Task: estimate the r2SCAN-D4//ωB97X-D3(BJ) result for bond breaking in a free SnO molecule to give neutral Sn and O atoms (remark: not checked against measurements; an atom's spin-orbit lowering may be too small).
Answer: bond cleavage energy at 0 K 5.44 eV

Q: What does r2SCAN give for an O atom (bonded to 2 In and 1 Ga; 2.79 Å from the defect) at an O vacancy holding one H (charge +1; as H on metal; the missing O was bonded to 3 In; nearest metals In at 2.0 Å, In at 2.1 Å, In at 2.2 Å, In at 3.2 Å and Ga at 3.6 Å) in amorphous oxide with a metal composition of In:Ga:Zn = 3:1:1 (remark: such values missed their lab check; a learned potential made the glass)?
A: The ¹⁷O quadrupolar coupling constant C_Q is 3.73 MHz and the η (EFG) is 0.74.